Calculated properties

Compound	System	Method	Remark	Result
low-density amorphous InGaZnO$_{4}$ (4.75 g/cm³)	O atom (neighbours Ga at 1.85 Å (which has 4 O), In at 2.02 Å (5 O), Zn at 2.07 Å (4 O)), undefected host, quenched structure no. 7, broadening width 1 eV, energies corrected to reproduce the experimental peak in ZnO	LAK with a full core hole on r²SCAN geometries	such values missed their lab check; a learned potential made the glass	O K-edge absorption onset at a cross section of 0.25 Mb 531.18 eV; spectral centroid E$_{c}$ of the oxygen K-edge absorption in the range 528 to 548 eV 538.24 eV; 1st peak energy in O K-XANES (of 2 peaks) 535.5 eV; O K-edge absorption peak energy (2nd of 2 peaks) 539.3 eV
amorphous ternary oxide containing gallium and zinc in a mole ratio of 5 to 1	Ga atom (neighbours O at 1.85, 1.90 and 1.92 Å; H at 1.53 Å; nearest metal Zn at 2.90 Å; 1.53 Å from the defect) at an O vacancy holding two H (charge +2; as one H on metal and a hydroxyl; the missing O was bonded to 3 Ga; nearest metals Ga at 1.6 Å, Ga at 2.6 Å, Ga at 3.0 Å, Ga at 3.3 Å and Ga at 3.3 Å)	LAK on r²SCAN geometries	such values missed their lab check; a learned potential made the glass	quadrupole interaction constant C_Q of the ⁷¹Ga nucleus -33.3 MHz; quadrupolar asymmetry 0.55
hydrolytic cleavage of the niobium–oxygen bond of the Nb2O5 model compound NbO(OH)2-ONbO(OH)2 by H3O⁺ in aqueous acid	3 extra explicit H2O, [etchant] = 1 M, hydrolysis pathway	ωB97M-V/C-PCM//B3LYP-D4	this method missed its lab check; includes the metal's uptake of water; the metal may hold too few waters; forms with a further bridge, which can be much lower, were left out	G$_{rel}$ of the reactant complex (RC) at 25 °C, with the infinitely separated reactants set to zero -48.4 kJ mol⁻¹; free energy barrier to Nb–O bond breaking measured from the isolated reactants at 25 °C -18.4 kJ mol⁻¹; G$_{rel}$ of the product complex (25 °C, reference: infinitely separated reactants) -16.1 kJ mol⁻¹
W_6/NiAl(110) (clean surface)	lowest-lying isomer found, unreacted with the support	RPBE	the same calculation in r2SCAN+rVV10 missed its lab check; a larger cell may hold a lower, longer shape; rests on an intact structure that is metastable against reacting with the surface	E_(N−1) + E$_{1}$ − E$_{N}$ (adsorbed clusters and isolated adatom) 2.39 eV
clean rhodium (111) surface	reaction Et* → CH2=CH2* + H* (ligand's decomposition on a metal; following C2H6 → Et* + H), lateral cell area of 0.99 nm²	transition-state theory on rev-vdW-DF2//r²SCAN+rVV10	its electronic state is in doubt; r2SCAN+rVV10's magnetism here may be an artefact	log10 of the rate constant in s⁻¹ at 100 °C 9.1; log10 of the rate constant in s⁻¹ at 200 °C 9.9; log10 of the rate constant in s⁻¹ at 300 °C 10.4; log10 of the rate constant in s⁻¹ at 400 °C 10.7
a 2-atom Fe cluster on bare wurtzite ZnO(10-10)	lowest form found, unreacted with the surface	rev-vdW-DF2	the same calculation in r2SCAN+rVV10 missed its lab check; rests on an intact structure that is metastable against reacting with the surface	E$_{b}$/n relative to isolated adatoms (positive = attractive) 0.43 eV; E_(N−1) + E$_{1}$ − E$_{N}$ (adsorbed clusters and isolated adatom) 0.85 eV; E/atom above the bulk metal 2.19 eV; average energy per atom needed to remove all atoms of the cluster from the surface to vacuum as free atoms 2.85 eV
oxidative-addition channel of the gas-phase Ir(acac)(CO)$_{2}$ + H$_{2}$S reaction leading to IrH(acac)(SH)(CO)$_{2}$	acac: acetylacetonate	ωB97X-D3(BJ)	-	d(S–H) of the broken bond in the product 2.75 angstrom; Mayer bond index for the cleaved S-H bond in the product 0.04; Ir–S internuclear separation for the product's new bond 2.36 angstrom; Mayer bond order between the newly bonded Ir and S atoms in the product 0.85; Ir–H internuclear separation for the product's new bond 1.57 angstrom; Mayer bond order between the newly bonded Ir and H atoms in the product 0.86
reaction NH$_{2}$* + O* → NH* + OH* on the Hf/N-terminated HfN(100) surface	-	rev-vdW-DF2	not checked against measurements	reaction energy with each species adsorbed separately 0.45 eV
pristine molybdenum (110) substrate	C atom (bonded to 3 H and Al) of intact adsorbed AlMeCl2, θ = 0.89 nm⁻²	r²SCAN ΔSCF on r²SCAN+rVV10 geometries	its lab check passed, but had no case like this; at best metastable, as a reacted form is lower; a charge-transfer final state, so the main line may lie higher	C 1s binding energy (referenced to the Fermi level, calibrated to one measured line) 283.34 eV
CH$_{2}$CHCH* + O* -> CHCHCH* + OH* on Pt (111)	-	harmonic transition-state theory on optB88-vdW//rev-vdW-DF2	the same calculation in rev-vdW-DF2 missed its lab check on barriers	log10 of the forward reaction rate per site in s⁻¹ at unit coverages and 200 °C 1.0; log10 of the forward reaction rate per site in s⁻¹ at unit coverages and 300 °C 3.2; log10 of the forward reaction rate per site in s⁻¹ at unit coverages and 400 °C 4.7; log10 of the reverse rate coefficient in s⁻¹ per surface site at 300 °C, for unit coverages of the reacting species 4.8
β-gallium oxide	$\mathrm{Li_{Ga}}$-$\mathrm{Ti_{Ga}}$ complex, energetically preferred configuration in each charge state	hybrid DFT (HSE06)	not checked against measurements	ΔE^f (q = -1, E$_{F}$ = E$_{v}$, hydrostatic, ΔV/V$_{0}$ = -1.5%) 60 meV; ΔE^f (q = -1, E$_{F}$ = E$_{v}$, hydrostatic, ΔV/V$_{0}$ = +1.5%) -68 meV; formation energy at -2% (001) biaxial strain relative to the unstrained crystal, charge state -1, Fermi level at the valence band maximum 80 meV; formation energy at +2% (001) biaxial strain relative to the unstrained crystal, charge state -1, Fermi level at the valence band maximum -247 meV; strain-induced shift in formation energy for charge state q = -1 with E$_{F}$ at the valence band maximum, uniaxial stress along [100], ε = -1% 15 meV; strain-induced shift in formation energy for charge state q = -1 with E$_{F}$ at the valence band maximum, uniaxial stress along [100], ε = +1% -20 meV
hydroxylated rutile SnO$_{2}$(110) with 4.7 terminal OH and 4.7 bridging OH per nm²	reaction O-H* + SnMe4 → O-SnMe3* + CH4 (first ligand exchange), lateral cell area of 1.29 nm²	RPBE//r²SCAN+rVV10	not checked against measurements; sensitive to the slab's thickness	energy of adsorption before reaction, with negative values for bound states 0.35 eV; reaction energy from separated reactants to separated products -0.09 eV; energy change from separated reactants to products still adsorbed on the surface 0.01 eV; energy cost of desorbing the gaseous product from the surface -0.10 eV
the reaction Ir(C2H4)2(Cp)* → Ir(C2H4)2* + (Cp)* on Ir(211) precovered with 5.5 H per nm²	1.82 nm² cell	rev-vdW-DF2	this method missed its lab check on clean surfaces' barriers; an adsorbate's ring lies on the surface, and has nearly left its metal; the barrier may be far too high, as the path may not begin at the reactant's lowest pose	intrinsic activation energy of the surface step, from the adsorbed reactant 1.32 eV
In-Ga-Zn oxide (amorphous, 3:2:1 metal atomic ratio)	O atom (bonded to 3 In and 1 Ga; 2.51 Å from the defect) at interstitial H (charge -1; as a hydroxyl; nearest metals Ga at 2.3 Å, In at 2.3 Å, In at 2.6 Å, In at 2.9 Å and Ga at 2.9 Å)	DFT (r2SCAN)	such values missed their lab check; a learned potential made the glass; it may ionize in a larger cell; metals trap two of the electrons, and in HSE06 such forms are almost never as stable as charge +1	¹⁷O quadrupole coupling C_Q (eQV_zz/h) -2.20 MHz; quadrupolar asymmetry 0.83
amorphous In-Ga-Zn oxide (In:Ga:Zn = 1:2:1)	O atom (bonded to 1 In, 1 Ga and 2 Zn; 3.84 Å from the defect) at interstitial H (charge +1; as a hydroxyl; nearest metals Ga at 2.5 Å, Ga at 2.5 Å, Zn at 2.9 Å, In at 3.0 Å and In at 3.9 Å)	LAK on r²SCAN geometries	such values missed their lab check; a learned potential made the glass; the sign means little, as η is near 1	¹⁷O quadrupole coupling C_Q (eQV_zz/h) -3.33 MHz
baddeleyite (zirconia)	$\mathrm{Cl_{O}}$-$\mathrm{La_{Zr}}$ complex, charge +1, spin 1/2, on the O site with 3 Zr at a mean 2.09 Å, about C1 symmetry, nucleus: O with 4 Zr at 2.17 to 2.28 Å, 2.8 Å from the atom with the most spin	r²SCAN on HSE06 geometries	this charge is never the stable one	¹⁷O quadrupolar coupling constant C$_{Q}$ -0.96 MHz; atomic spin population (Voronoi partitioning) 0.028 electrons